crystal  case  method  remark  result
Si-Si bond oxidation by H2O2 with F⁻ ions in aqueous solution, SiF3-SiH3 cluster model of silicon  3 further explicit waters, etchant at 1 mol/L, its parts already together, multistep oxidation  DLPNO-CCSD(T)/CBS//B3LYP-D4 plus ωB97M-V/SMD solvation  this method missed its lab check; no saddle was found, so a constrained structure stands in for it  free energy of the Si–F bond-forming transition state TS1 relative to the isolated reactants at 25 °C 27.4 kJ/mol
reaction HfCpCl3* + H* → HfCl3* + CpH* on Hf/N-terminated HfN(100)  -  RPBE//rev-vdW-DF2  this method puts whole depositions too far uphill  energy change of the surface reaction, each species adsorbed on its own 1.10 eV
bare Cu2O(111) surface  C atom (in C8H21N2Si; bonded to 3 H and C; one of 5 alike) of reacted SiH2(NHtBu)2 (split into C8H21N2Si (on Cu and O) and OH (with O from the slab, with no bond to the surface)), coverage 0.81 per nm²  r2SCAN ΔSCF on r2SCAN+rVV10 geometries  not checked against measurements; another termination may be more stable; the surface is metastable, as it has a lower form; includes a rearrangement of the slab; other products may be lower  core-level C 1s binding-energy shift (relative to C bonded to 3 H and C in gaseous SiH2(NHtBu)2) -0.40 eV; initial-state part of the C 1s shift (relative to C bonded to 3 H and C in gaseous SiH2(NHtBu)2) 1.35 eV; final-state (screening) part of the C 1s shift (relative to C bonded to 3 H and C in gaseous SiH2(NHtBu)2) -1.75 eV
amorphous 2:1:3 indium-gallium-zinc oxide  In atom (bonded to 6 O; to 5 O without the defect; 3.19 Å from the defect) at interstitial H (charge +1; as a hydroxyl; nearest metals Zn at 2.4 Å, Zn at 2.5 Å, Zn at 2.6 Å, Ga at 2.9 Å and Zn at 3.2 Å)  HSE06 on r2SCAN geometries  such values missed their lab check, which had only other elements; a learned potential made the glass; includes a lasting rearrangement of the glass  indium-115 quadrupolar coupling C_Q 266 MHz